compound & space group & method & energy of formation [eV/atom] \\
\hline
NaAg5 & P6/mmm & r2SCAN & 0.00 \\
triclinic TiTe7S8O32 & P1 & HSE06 & -1.11 \\
tetragonal MgSnP2 & I-42d & HSE06+D3 & -0.37 \\
L12 NbRh3 & - & r2SCAN & -0.57 \\